DFT results

[SiO$_2$F(OH)]2- (solvent: water), tetrahedral, singlet
functional: B3LYP-D4/C-PCM with 12 explicit outer waters
average Si–F bond length: 1.648 Å
average Si–O distance to the oxo ligands: 1.600 Å
average Si–O(hydroxide) bond length: 1.669 Å
number of hydrogen bonds donated to outer-sphere water molecules: 1
H-bond count with outer waters (solute as acceptor): 7

[SiF$_5$(OH)]2- (solvent: water), octahedral, singlet
functional: B3LYP-D4/C-PCM with 12 explicit outer waters
average Si–F bond length: 1.722 Å
average Si–O(hydroxide) bond length: 1.738 Å
number of hydrogen bonds donated to outer-sphere water molecules: 1
H-bond count with outer waters (solute as acceptor): 8